Computed values

Q: What does transition-state theory on RPBE with PBEsol's prefactor give for a single Cu adatom at an A-type step on Cu(111) with Ru in every other edge site (remark: the same calculation in r2SCAN+rVV10 missed its lab check on barriers; the added element's arrangement is assumed)?
A: The rate per path of descending the step by a hop (25 °C) is 1.7e+07 s⁻¹, the rate per path of descending the step by a hop (100 °C) is 1.8e+08 s⁻¹, the rate per path of descending the step by a hop (250 °C) is 2.6e+09 s⁻¹ and the rate per path of descending the step by a hop (400 °C) is 1.2e+10 s⁻¹.